[LDA] RbSnInBr4Cl2 [C2], -2.4% biaxial strain in the (001) plane: strain-induced change in total energy = 2.677 meV atom⁻¹, average in-plane stress (σxx + σyy)/2 (tensile > 0) = -0.484 GPa
[PBE0+SOC] Ag6N2O6SeS [R3]: compression modulus = 31 GPa